Calculated properties

Q: What does LAK give for the Mg-Pd-Ga compound MgPd2Ga [P4/mmm, No. 123] (remark: doubtful)?
A: The density of states within about 0.4 eV of the Fermi level is 0.344 states/eV per atom.

Q: What does MS-B86bl give for a (10-10)-oriented surface of Ag3AuSe2 (silver gold selenide) [R32, No. 155] (4.2 Å thick film)?
A: The ionization potential is 5.12 eV.